DFT results

Within PBEsol on HSE06 geometries, the Ca_Ga-Fe_Ga complex in wurtzite GaN in #186 (charge -1, spin 5/2, about Cs symmetry, nucleus: N with 1 Fe at 1.89 Å, 2 Ga at 1.89 to 1.90 Å and 1 Ca at 2.23 Å, 1.89 Å from the atom with the most spin) is found to have a ¹⁴N isotropic hyperfine coupling constant of 5.45 MHz, a ¹⁴N dipolar HFCC A_dip (A∥ = A_iso + 2A_dip) of -0.93 MHz, a ¹⁴N nuclear quadrupole coupling constant of -1.71 MHz and an integrated spin magnetization in the atom's Voronoi volume of 0.298 electrons. Within PBEsol on HSE06 geometries, Mo_Al in wurtzite AlN (charge 0, spin 1/2, about Cs symmetry, nucleus: N with 3 Al at 1.87 Å and 1 Mo at 2.22 Å, 2.22 Å from the atom with the most spin) (remark: the ground state is unsure) is found to have a ¹⁴N isotropic hyperfine coupling constant of -2.27 MHz, a ¹⁴N dipolar HFCC A_dip (A∥ = A_iso + 2A_dip) of 1.33 MHz, a ¹⁴N nuclear quadrupole coupling constant of 0.98 MHz and an integrated spin magnetization in the atom's Voronoi volume of 0.028 electrons. Mg on B's site in h-BN in P63/mmc (at the measured lattice, charge 0, spin 1/2, about C1 symmetry, nucleus: N with 3 B at 1.44 to 1.45 Å, 2.4 Å from the atom with the most spin, mean of 2 alike) was studied in PBEsol on HSE06 geometries, where its ¹⁴N isotropic hyperfine coupling constant equals 7.29 MHz, its ¹⁴N dipolar HFCC A_dip (A∥ = A_iso + 2A_dip) equals 2.37 MHz and its integrated spin magnetization in the atom's Voronoi volume equals 0.039 electrons.